Calculated properties

r2SCAN on r2SCAN+rVV10 geometries run on bare AlN(10-10), surface Al atom (bonded to 3 N, and to O of the adsorbate; level with the adsorbate-free surface's top heavy atom; Al-N 1.79 to 1.87 Å, Al-adsorbate O 2.02 Å; one of 2 alike) beside reacted dicobalt hexacarbonyl tert-butylacetylene (rearranged), coverage 0.59 per nm² (remark: other products may be lower) finished: Bader charge of Al (ground state) = 2.41 e, Bader charge of Al (with the core hole, counting its charge) = 2.69 e, range of the initial-state Al 2p3/2 shifts over the like atoms (highest less lowest) = 0.38 eV